{"compound": "Ge(100)-(2×1), with one H on each dimer atom", "system": "etch step F2(g) → 2 F (together on a further Ge), with the surface's Ge-Ge parted (the first reaction of F2 near the Ge-Ge dimer bond of (*Ge)2(*GeH)GeF), 1.28 nm² cell", "method": "r2SCAN+rVV10", "shift in the cell's outward dipole moment in the adsorbed-product state, referenced to the surface before the step [e Å]": -0.37}
{"compound": "amorphous Ta2O5 slab terminated with OH at an areal density of 4.7 nm⁻²", "system": "etch step *Ta + *OH + HCl(g) + H2O(g) → *Ta-Cl + H2O(g) + H2O(g) (HCl turning OH into H2O, with H2O as the proton's relay), site Ta initially bonded to O at 1.90, 1.90, 1.90, 2.04, 2.09 and 2.10 Å, 1.27 nm² cell", "method": "r2SCAN+rVV10", "remark": "one patch of a glass that a learned potential made; the surface is metastable, as it has a lower form", "change in supercell dipole along the outward surface normal, from the pre-reaction surface to the post-reaction surface free of gaseous products [e Å]": -0.38}
{"compound": "Si0.5Ge0.5(100)-(2×1), with one H on each dimer atom", "system": "etch step (*Ge)(*Si)(*SiH)Ge(OH) + H2O(g) + H2O(g) → (*Si)(*SiH)Ge(OH)2 + *GeH + H2O(g) (H2O breaking the Ge-Ge back bond, with a second H2O as the proton's relay), at the Ge that starts bonded to O at 1.81, Si at 2.40, Si at 2.47 and Ge at 2.45 Å, whose 2.45 Å bond breaks, 1.22 nm² cell", "method": "r2SCAN+rVV10", "remark": "one random arrangement of the alloy", "change in outward dipole moment per cell from the initial surface to the transition state [e Å]": 0.13, "change in supercell dipole along the outward surface normal, from the pre-reaction surface to the post-reaction surface free of gaseous products [e Å]": -0.07}
{"compound": "bare AlN (11-20) surface", "system": "neutral As atom on N's site, calculated in a cell of 1.07 square nanometers", "method": "r2SCAN+rVV10", "change in the cell's outward dipole (with As in the top atomic layer, from the slab with As in the fifth atomic layer) [e Å]": -0.16, "change in the cell's outward dipole (with As in the second atomic layer, from the slab with As in the fifth atomic layer) [e Å]": 0.03, "change in the cell's outward dipole (with As in the third atomic layer, from the slab with As in the fifth atomic layer) [e Å]": -0.06, "change in the cell's outward dipole (with As in the fourth atomic layer, from the slab with As in the fifth atomic layer) [e Å]": 0.01}
{"compound": "silicon (100) surface in the 2×1 reconstruction with one bromine atom at each end of every dimer", "system": "etch step (*Si)2SiBr2 + F2(g) → (*Si)SiBr2F + *SiF (F2 breaking the Si-Si back bond; once the site has reacted with 1 Br2), computational cell spanning 1.18 nm² in the surface plane", "method": "r2SCAN+rVV10", "remark": "includes the strain of a crowded layer; one ligand starts as a bridge to another atom; other bonds change too", "change in supercell dipole along the outward surface normal, from the pre-reaction surface to the post-reaction surface free of gaseous products [e Å]": -0.02}
{"compound": "diamond(100)-(2×1), with one F on each dimer atom", "system": "etch step (*C)2(*CF)CF + HF(g) → (*C)(*CF)CF2 + *CH (HF breaking the C-C back bond), 1.01 nm² cell", "method": "r2SCAN+rVV10", "change in outward dipole moment per cell from the initial surface to the transition state [e Å]": -0.03, "shift in the cell's outward dipole moment in the adsorbed-product state, referenced to the surface before the step [e Å]": 0.08}
{"compound": "otherwise clean AlN(10-10)", "system": "reaction In(CH3)2* → InCH3* + CH3* (decomposition of an adsorbed fragment; the group's CH3 moves to a surface Al atom that is three or more bonds from its site, and its In atom bonds to a surface N atom that is two bonds from its site) at two bonded surface atoms (Al-H and N-In(CH3)2), 1.23 nm² cell", "method": "r2SCAN+rVV10", "remark": "the saddle may be that of another motion", "change in outward dipole moment per cell from the initial surface to the transition state [e Å]": 0.14}
{"compound": "bare anatase TiO2(101)", "system": "reaction SiH(NMe2)3 → SiH(NMe2)2* + NMe2* (dissociative adsorption), calculated in a cell of 1.16 square nanometers", "method": "r2SCAN+rVV10", "dipole change Δp along the outward normal, adsorbed products vs. surface before the step [e Å]": 0.61}
{"compound": "α-quartz SiO2(0001) with 9.7 geminal silanols per nm²", "system": "etch step (*O)SiF3 + ClF3(g) → *OClF2 + SiF4(g) (ClF3 breaking the last Si-O back bond; once the site has reacted with 1 HF), 1.44 nm² cell", "method": "r2SCAN+rVV10", "change in supercell dipole along the outward surface normal, from the pre-reaction surface to the post-reaction surface free of gaseous products [e Å]": -0.15}
{"compound": "uncovered (010) surface of beta-phase Ga2O3", "system": "etch step SOCl2(g) → Cl (on 2 Ga) + SOCl (on 1 Ga and 1 O) (SOCl2 breaking its S-Cl bond), computational cell spanning 1.37 nm² in the surface plane", "method": "r2SCAN+rVV10", "remark": "the surface is metastable, as it has a lower form", "shift in the cell's outward dipole moment in the adsorbed-product state, referenced to the surface before the step [e Å]": 0.23}
{"compound": "hydroxylated α-Al2O3(0001), with 15.3 bridging OH per nm²", "system": "reaction O-H* + Sn(iPr)(NMe2)3 → O-Sn(iPr)(NMe2)2* + HNMe2 (first ligand exchange), calculated in a cell of 1.37 square nanometers", "method": "r2SCAN+rVV10", "remark": "the saddle may be that of another motion", "change in outward dipole moment per cell from the initial surface to the transition state [e Å]": 0.44, "net Hirshfeld charge on the reacting H centre at the saddle point [e]": 0.09, "net Hirshfeld charge on the reacting Sn centre at the saddle point [e]": 0.67, "net Hirshfeld charge on the reacting N centre at the saddle point [e]": -0.06}
{"compound": "GaN(10-10) with all top-layer Ga and N atoms singly terminated by OH and H, respectively", "system": "etch step *NH + HF(g) → F (on 1 Ga) + *NH-H (HF splitting its H-F bond), computational cell spanning 0.99 nm² in the surface plane", "method": "r2SCAN+rVV10", "shift in the cell's outward dipole moment in the adsorbed-product state, referenced to the surface before the step [e Å]": -0.16}